DFT results

[DFT (r2SCAN)] cubic CoSi2 [Fm-3m], free-standing [100] nanowire (d = 0.85 nm), 24 atoms per repeat, as Co8Si16, 300 K, current along the wire (remark: not checked against measurements; magnetic here, unlike the bulk, perhaps spuriously; functionals differ widely on its moments; very sensitive to the Fermi level; a lower magnetic state may have been missed): ballistic conductance (Fermi level shifted by -0.2 eV) = 2.46 G₀, ballistic conductance (Fermi level shifted by -0.1 eV) = 2.13 G₀, ballistic conductance (Fermi level shifted by +0.1 eV) = 2.52 G₀, ballistic conductance (Fermi level shifted by +0.2 eV) = 3.22 G₀
[RPBE//rev-vdW-DF2] MoOCl2* → MoCl2* + O* on the Si-terminated (10-11) surface of hexagonal MoSi2: activation barrier from the adsorbed reactant = 0.94 eV
[HSE06 on r2SCAN geometries] Ge (Fd-3m) with Al on 1.85% of the Ge sites (8.1×10²⁰ cm⁻³), periodic array of neutral dopants, at the undoped r2SCAN lattice, no spin-orbit coupling, conduction band edge taken at L (remark: this method missed its lab check): rise of the absorption edge (undoped host with as many holes in rigid bands) = 0.669 eV, optical effective mass (undoped host with as many holes in rigid bands) = 0.296 m_e, unscreened plasma energy (undoped host with as many holes in rigid bands) = 1.94 eV
[r2SCAN+rVV10] single Sb adatom on the Ru(0001) surface, unreacted with the surface (remark: this method missed its lab check): binding energy against the free atom (positive if bound) = 4.71 eV
[r2SCAN on r2SCAN+rVV10 geometries] bare GaAs (110) substrate, surface As atom (bonded to H and 3 Ga; 0.4 Å below the adsorbate-free surface's top heavy atom) beside reacted HCl (split into Cl (on Ga) and H (on As)), coverage 0.74 per nm² (remark: other products may be lower): Bader charge of As (ground state) = -0.32 e, Bader charge of As (with the core hole, counting its charge) = -0.41 e
[ωB97M-V//ωB97X-D3(BJ)] gas-phase dissociative ionization e⁻ + Ir(MeCp)(C2H4) → Ir(MeCp)⁺ + C2H4 + 2 e⁻ (remark: not checked against measurements): thermochemical threshold energy at 0 K = 9.15 eV
[ωB97M-V/C-PCM//B3LYP-D4] aqueous reaction CH3COOH + In(OH)2(AsH2)(H2O) → In(OH)2(OC(O)(CH3))(H2O) + AsH3, undissociated molecules at 1 mol/L in pure water, no explicit solvent (remark: checked against only a few measurements): Gibbs energy of reaction at 25 °C = 17.7 kJ/mol
[ωB97M-V//ωB97X-D3(BJ)] the gas-phase dissociative electron attachment e⁻ + MgCl(OMe) → Mg(OMe)⁻ + Cl (remark: not checked against measurements): thermochemical threshold energy at 0 K = 3.62 eV
[r2SCAN with HSE06 band edges] monoclinic HfO2 [P21/c], As on O's site, on the 4e site with 3 Hf + 1 O neighbours at a mean 2.19 Å (remark: a further charge may be stable; this method missed its lab check): highest stable charge = 5 e, lowest stable charge = -1 e
[HSE06-D3(BJ)//r2SCAN+rVV10] α-cristobalite SiO2(101) with 4.9 single silanols per nm², reaction O-Ta(NMe2)4* + H → O-Ta(NMe2)3(NMeCH2)* + H2 (hydrogen abstraction by a radical; following O-H* + Ta(NMe2)5 → O-Ta(NMe2)4* + HNMe2; the grafted Ta is bonded to one O of the surface), 1.63 nm² cell (remark: not checked against measurements): adsorption energy before reaction (negative if bound) = 0.06 eV, reaction energy (from the separated reactants to the separated products) = -0.64 eV, reaction energy (from the separated reactants to the adsorbed products, before desorption) = -0.68 eV, desorption energy of the gaseous product = 0.04 eV
[HSE06 on r2SCAN geometries] amorphous phase of In-Ga-Zn-O with 1:1:2 cation stoichiometry, O atom (neighbours Zn at 2.00 Å (which has 4 O), In at 2.17 Å (5 O), In at 2.27 Å (5 O), In at 2.28 Å (5 O); 2.82 Å from the defect) at an O vacancy (charge +2; the missing O was bonded to 1 In, 1 Ga and 2 Zn; nearest metals Zn at 1.8 Å, In at 2.3 Å, Zn at 2.5 Å, Zn at 3.0 Å and Ga at 3.1 Å) (remark: such values missed their lab check; a learned potential made the glass; includes a lasting rearrangement of the glass): quadrupole coupling C_Q of ¹⁷O = -3.04 MHz, field-gradient asymmetry η = 0.74
[rev-vdW-DF2] H2 adsorbed on Rh(111) with an O precoverage of 9.9 nm⁻², 1.01 nm² cell (remark: this method missed its lab check on clean surfaces; the search may have missed a lower arrangement of the layer): adsorption energy (negative if bound) = -0.07 eV
[ωB97M-V//ωB97X-D3(BJ)] gaseous RuOF, name: fluorooxoruthenium (remark: a ground state's spin is unsure): electronic energy of the quartet relative to the doublet = 0.33 eV
[RPBE//rev-vdW-DF2] reaction Al(C2H5)* → Al* + C2H5* on Al/Sc-terminated Al3Sc(111) precovered with 13.8 Al per nm², 1.16 nm² cell (remark: this method puts whole depositions too far uphill): reaction energy (each species adsorbed separately) = 0.58 eV
[LDA on rescaled PBEsol geometries] cubic Cu [Fm-3m], step edge parallel to [010] between (100) terraces, unreconstructed, one layer high, from the vicinal (501) surface with terraces 8.9 Å wide (remark: such dipoles came out smaller than the few measured ones): step dipole moment per period (positive if it lowers the work function) = 0.106 D
[optB86b-vdW on r2SCAN geometries] tetragonal TiAl3 [I4/mmm], copper diffusion by exchange with a vacancy, on Al's site, paired with a vacancy of Al (remark: the same calculation in r2SCAN missed its lab check): activation energy of diffusion at a fixed vacancy concentration = 1.01 eV
[rev-vdW-DF2] PF2(ads) → PF(ads) + F(ads) on Ni-terminated δ-Ni2Si(100) (axes b < a < c): P-F distance in the transition state (breaking bond) = 1.98 Å, magnitude of the transition state's imaginary frequency (rigid slab) = 239 cm-1, net Bader charge on the adsorbate in the transition state = -0.53 e, zero-point correction to the forward barrier = -0.03 eV
[DFT (r2SCAN)] an extra In atom in amorphous silicon oxycarbide with 9% C and no H, charge +3, mean over cells' lowest sites (remark: the glass is a bond-switching model): Bader charge of In = 1.68 e, net spin moment = 0 μB
[ωB97X-D3(BJ)] gaseous CH3CHF, name: 1-fluoroethyl radical: C-F bond length = 1.351 Å, C-C distance = 1.480 Å, shortest C-H bond length = 1.086 Å, longest C-H bond length = 1.100 Å
[TASK] Si(110) with a nitrided SiO2 layer, Si dangling bond (backed by three Si, a centre of the Pb family) near the interface, 1.0 Å into the Si from interface 2 (remark: one site in one model; shallow levels aren't counted): stable charge with the Fermi level at the VBM of Si = 0.00 e, stable charge with the Fermi level at the CBM of Si = -1 e
[r2SCAN ΔSCF] sinoite (Si2N2O), phosphorus on the silicon site, charge +1, atom: N with 1 P at 1.64 Å and 2 Si at 1.77 to 1.78 Å, 1.6 Å from the defect (remark: such values missed their lab check): core-level N 1s binding-energy shift (relative to the perfect crystal) = 1.69 eV, initial-state part of the N 1s shift (relative to the perfect crystal) = 1.73 eV, final-state (screening) part of the N 1s shift (relative to the perfect crystal) = -0.04 eV
[TASK on r2SCAN geometries] InGaZnO4 (R3m) with Ta on 6.25% of the Ga sites (7.7×10²⁰ cm⁻³), crystal with Ga and Zn in separate layers, periodic array of neutral dopants, at the undoped r2SCAN lattice, no spin-orbit coupling (remark: not checked against measurements): mean energy of the second-lowest Ta d level in the conduction band (above the valence band edge) = 4.30 eV, bottom of the second-lowest Ta d level in the conduction band (above the valence band edge) = 4.27 eV, top of the second-lowest Ta d level in the conduction band (above the valence band edge) = 4.35 eV, filling of the second-lowest Ta d level in the conduction band = 0.0 %, share on Ta of the second-lowest Ta d level in the conduction band = 68 %
[ωB97X-D3(BJ)] gaseous Si(CH2)(CH3)2(NHSi(CH3)3): dipole moment = 0.42 D
[RPBE//rev-vdW-DF2] Ni/Si-terminated NiSi(111) with adsorbed CHC (remark: the same calculation in rev-vdW-DF2 missed its lab check): formation energy (against CH4(g) and H2(g)) = 3.65 eV
[LAK on r2SCAN geometries] amorphous InZnO_x (In/Zn = 1/5), Zn atom (bonded to 4 O; to 5 O without the defect; 2.27 Å from the defect) at an O vacancy holding one H (charge +1; as H on metal; the missing O was bonded to 4 Zn; nearest metals Zn at 1.8 Å, Zn at 1.8 Å, Zn at 2.4 Å, Zn at 2.9 Å and Zn at 3.1 Å) (remark: such values missed their lab check; a learned potential made the glass): quadrupole coupling C_Q of ⁶⁷Zn = -21.4 MHz
[r2SCAN on HSE06 geometries] zinc-blende Si0.5Ge0.5, defect pair of phosphorus on the silicon site and hydrogen in an interstitial position, an ordered alloy, charge +1, spin 1/2, about C3v symmetry, nucleus: Si with 4 Ge at 2.36 to 2.40 Å, 2.36 Å from the atom with the most spin, mean of 3 alike (remark: this charge is never the stable one): net spin on the atom (in its Voronoi cell) = 0.015 electrons
[r2SCAN+rVV10] C2H6 on W(110) precovered with 0.5 ML O in threefold hollow sites, (2×1) cell, coverage 0.88 per nm², intact (remark: not checked against measurements): adsorption energy (negative if bound) = -0.32 eV
[DFT (r2SCAN)] SiGe (F-43m) with Al replacing 3.12% of the Si atoms (7.3×10²⁰ cm⁻³), ordered alloy, periodic array of neutral dopants, at the undoped r2SCAN lattice (remark: not checked against measurements): change from spin-orbit coupling in the Fermi level's depth in the band (undoped host with as many holes in rigid bands) = 0.055 eV
[DFT (LDA)] 4H hexagonal KTaO3, stress-free (remark: not checked against measurements; the 4H hexagonal cell's phonons weren't tested): energy relative to the perovskite phase = 727.4 meV per formula unit
[PBE0-D3(BJ)] gas-phase reaction Ru(EtCp)2 + HF → Ru(EtCp)F + EtCpH (remark: not checked against measurements): reaction enthalpy at 298 K = 250.5 kJ/mol, reaction entropy at 298 K and 1 bar = 79 J/(mol K)
[DFT (r2SCAN)] amorphous phase of In-Ga-Zn-O with 3:1:1 cation stoichiometry, In atom (bonded to 5 O; 2.19 Å from the defect) at an O vacancy (charge +2; the missing O was bonded to 2 In and 1 Ga; nearest metals Ga at 1.9 Å, In at 2.2 Å, In at 2.2 Å, In at 3.4 Å and In at 3.8 Å) (remark: such values missed their lab check, which had only other elements; a learned potential made the glass; includes a lasting rearrangement of the glass): quadrupole coupling C_Q of ¹¹⁵In = -97 MHz, field-gradient asymmetry η = 0.80
[rev-vdW-DF2] reaction 1/2 [CoCl2]2(g) + SiCl4(g) + 3 H2(g) → CoSi(s) + 6 HCl(g) (remark: this method missed its lab check, putting depositions too far uphill): electronic reaction energy = 1.04 eV, reaction free energy with each gas at 1 bar (200 °C) = 0.09 eV, reaction free energy with each gas at 1 bar (300 °C) = -0.11 eV, reaction free energy with each gas at 1 bar (400 °C) = -0.31 eV